O-deficient, Gd-doped monoclinic HfO2 (P21/c), 6.25% of cation sites holding Gd and 1.56% of O sites empty for charge neutrality, clamped to the polar phase's (111) plane at -1% biaxial strain, in its own lowest orientation, one quasi-random Hf30Gd2O63 cell
functional: DFT-PBEsol
remark: not checked against measurements; the monoclinic phase is strongly distorted
shortest pseudocubic lattice parameter: 5.070 angstrom
second-longest pseudocubic lattice parameter: 5.163 angstrom
pseudocubic long-axis length: 5.350 angstrom

the reaction MoO2(C2H5)Br* → MoO2Br* + C2H5* on Mo(110)
functional: RPBE//rev-vdW-DF2
transition-state energy relative to the adsorbed reactant: 0.71 eV

bare (110) face of tungsten, reaction HfCp2Me2 → Hf(C5H5)2Me* + Me* (HfCp2Me2 = bis(cyclopentadienyl)dimethylhafnium) at a full inhibitor layer of (dimethylamino)trimethylsilane (bound by SiMe3(NMe2) → SiC5H14N* + ½ H2; 2.0 per nm²), 1.48 nm² cell
functional: rev-vdW-DF2//r2SCAN+rVV10
remark: not checked against measurements; a product has no bond to the surface, and might desorb; the inhibitors move aside, over an unknown barrier
ΔE_rxn (separated reactants → adsorbed products): 0.18 eV

4H-SiC, Cr_{Si}, in its lowest form at each charge
functional: DFT-r2SCAN
remark: not checked against measurements
lowest principal value of the elastic dipole tensor for q = +1, EF = E_VBM (positive = expansive): -1.1 eV
elastic dipole tensor, middle principal component, q = +1, EF at VBM, positive if the defect expands the lattice: 3.6 eV
largest principal elastic dipole component, q = +1, Fermi level referenced to and set at the VBM (positive sign for lattice dilation): 3.6 eV

macedonite (TiPbO3), Ta_{i}
functional: DFT-HSE06
remark: this charge state isn't settled
closest tantalum–oxygen distance, charge state -1: 1.97 angstrom

TiHBr3* → TiBr3* + H* on the Al-terminated Al3Ti(110) surface
functional: harmonic transition-state theory on optB88-vdW//rev-vdW-DF2
remark: the same calculation in rev-vdW-DF2 missed its lab check on barriers; the program warned about an electronic state
log10(k_rev/s⁻¹) at 300 °C, per site at unit coverages: 10.2

H-passivated Si(111) with a single H on every outermost Si atom, reaction Si-H* + ZrCl4 → Si-ZrCl3* + HCl (ligand exchange on a hydrogen-ended surface), 1.15 nm² cell
functional: r2SCAN+rVV10
remark: its k-points omit Γ, so the gap may be too wide
position of the slab's highest filled level on the vacuum scale prior to the reaction step: -5.05 eV
pre-reaction slab LUMO (vs. vacuum): -3.62 eV
ε_HOMO of the product slab relative to the vacuum level after removal of any volatile product: -5.11 eV

amorphous WO3 with 4.1 OH per nm² (a model of tungsten's native oxide), reaction Ru(EtCp)(NC4H4) → RuC11H13N(H)* (in which the surface's O-H bond parts, with what it took from the surface in brackets; Ru(EtCp)(NC4H4) = (ethylcyclopentadienyl)(pyrrolyl)ruthenium), 1.46 nm² cell
functional: ωB97M-V//r2SCAN+rVV10
remark: not checked against measurements; one patch of a glass that a learned potential made
ΔE_rxn (separated reactants → adsorbed products): -1.54 eV

scandium-doped wurtzite GaN (41.7% of cation sites), (0001) film at +2% biaxial strain, one quasi-random Ga28Sc20N48 cell
functional: r2SCAN+rVV10
remark: this method missed its lab check
ε∞,⊥: 5.93
ion-clamped dielectric constant parallel to c: 6.12

intermetallic WAl5 (#182), (10-11) surface plane, outer planes as cut: Al/Al/Al/Al at depths of 0.0/0.3/0.6/0.9 Å, number 1 by rising energy of 2 such terminations, which differ deeper down
functional: optB88-vdW//rev-vdW-DF2
remark: not checked against measurements
work function φ: 4.50 eV

Ni2Si (Pnma), C migration by the interstitial mechanism, in the slowest direction, along [100]
functional: RPBE + harmonic transition-state theory on rescaled r2SCAN geometries and vibrations
remark: not checked against measurements
log₁₀ D (D in m²/s) at 100 °C: -23.5
log₁₀ D (D in m²/s) at 400 °C: -15.6
log₁₀ D (D in m²/s) at 800 °C: -11.9
effective activation energy of diffusivity, −kB d(ln D)/d(1/T), at 400 °C: 1.32 eV
log10 D0 (D0 in m²/s, T = 400 °C): -5.8

monoclinic ZrO2, Al_{Zr}, charge 0, spin 1/2, about C1 symmetry, nucleus: Al with 6 O at 1.86 to 2.11 Å, part of the defect, 2.11 Å from the atom with the most spin
functional: DD-PBE0 on HSE06 geometries
remark: a lower, rearranged state exists
quadrupole coupling constant CQ(²⁷Al): 6.31 MHz
atomic spin population (Voronoi partitioning): -0.007 electrons

V_As near the interface of Al2O3 with cation-terminated In0.5Ga0.5As(001), 1.9 Å into the In0.5Ga0.5As from interface 2, the lower cation-terminated (001) face of In0.5Ga0.5As against Al2O3, at a site bonded to 2 Ga + 2 In
functional: TASK
remark: one site in one model; includes a wider rearrangement of the stack; the same calculation in HSE06 missed its lab check
energy of the +1/-1 transition level relative to the valence-band edge of In0.5Ga0.5As: 0.58 eV

CH2NC adsorbed on the (111) facet of CoSi2 with Si as the terminating layer
functional: rev-vdW-DF2
total net Bader charge summed over the adsorbate atoms: -1.28 e
adsorbate-induced work function change, one adsorbate per 1.12 nm²: -0.13 eV
highest adsorbate normal-mode frequency (harmonic approximation): 3016 cm^-1

reaction CH3C(CH2)CHC(CH2)(CH3)O* → dmpd* + O* on Ru(10-15), dmpd: 2,4-dimethylpentadienyl
functional: r2SCAN+rVV10//rev-vdW-DF2
remark: not checked against measurements
ΔE of reaction with adsorbates at infinite separation: -1.97 eV

fluorine-passivated α-Al2O3(0001) with 15.3 fluorine atoms per nm², reaction Al* + 3 F* + 3 HBr(g) → Al vacancy + AlBr3(g) + 3 HF(g) at a top Al atom (originally bonded to 3 O and 3 F), 1.37 nm² cell
functional: rev-vdW-DF2//r2SCAN+rVV10
remark: r2SCAN+rVV10 missed its lab check on which materials etch
ΔE_overall per atom removed: 4.74 eV

the reaction CH3NH* → CH3* + NH* on Si/Ti-terminated C54-TiSi2(131) (axes a < b < c)
functional: RPBE//rev-vdW-DF2
remark: not checked against measurements
ΔE of reaction with adsorbates at infinite separation: -0.74 eV

formation of surface-bound methylcyclopentadienyl and SiCl2 from adsorbed cyclo[C(CH3)(SiCl2)CHCHCHCH] on the Si termination of PtSi(011) (lattice constants b < a < c)
functional: RPBE//rev-vdW-DF2
remark: a much lower path may exist
transition-state energy relative to the adsorbed reactant: 1.29 eV

[Y(HO2)2(H2O)5]⁺(aq) + HO2⁻(aq) ⇌ [Y(HO2)3(H2O)3](aq) + 2 H2O, ligand, in any protonation state: peroxide
functional: ωB97M-V/SMD//B3LYP-D4 with 12 explicit outer waters plus a DLPNO-CCSD(T) correction found without them
remark: the same calculation in ωB97M-V/SMD missed its lab check; the method's mean absolute error on like measurements is 2.3 log units
decadic logarithm of the complexation constant at 25 °C: 6.8

OH-terminated amorphous Ta2O5 (4.7 OH/nm²), reaction O-HfCl3* + H2O → O-HfCl2(OH)* + HCl (co-reactant's ligand exchange; following O-H* + HfCl4 → O-HfCl3* + HCl; the grafted Hf is bonded to two O and one OH of the surface), 1.27 nm² cell
functional: RPBE//r2SCAN+rVV10
remark: r2SCAN+rVV10 missed its lab check on barriers; a lower path may exist; one patch of a glass that a learned potential made; other bonds change too; the barrier may be largely the molecule's release from another site
Ea (relative to the adsorbed state): 0.59 eV
ETS relative to separated reactants: 0.22 eV
barrier for the back reaction out of an intermediate: 0.62 eV
overall activation energy, largest rise from any state to a later one, with desorption included: 0.66 eV

zinc blende GeSi, Sb_{Si}, ordered model, charge +1, no free-carrier scattering, 1e20 defects/cm³
functional: HSE06 (partly with r2SCAN force constants) + T-matrix and Boltzmann transport
remark: the same calculation in r2SCAN missed its lab check on dopants that give free carriers; the real, disordered material conducts heat much less well
lattice thermal conductivity at 300 K with defect scattering from the mass difference only: 60.2 W/(m·K)
lattice thermal conductivity at 300 K with defect scattering from force-constant changes only: 108 W/(m·K)

isolated neutral H–Mg diatomic system, lowest electronic state found, head-on collision, by centre-of-mass energy
functional: scalar-relativistic MP2
remark: not checked against measurements
closest-approach distance at 1000 eV: 0.0998 angstrom

Ge in place of one Si atom in the top plane of the Ru/Si-terminated CsCl-type RuSi(110) surface
functional: BEEF-vdW on rescaled rev-vdW-DF2 geometries
remark: the same calculation in rev-vdW-DF2 missed its lab check on pure metals
reaction energy ΔE for host + Ge(s) → Ge-substituted host + Si(s): 0.04 eV
seg. energy (ref. like site at depth 4.2 Å, negative favors this site): -0.93 eV

gas-phase reaction Y(OiPr)3 → YH(OiPr)2 + Me2CO
functional: CCSD(T)//PBE0-D3(BJ)
remark: not checked against measurements
ΔH_rxn at 298 K: 233.1 kJ/mol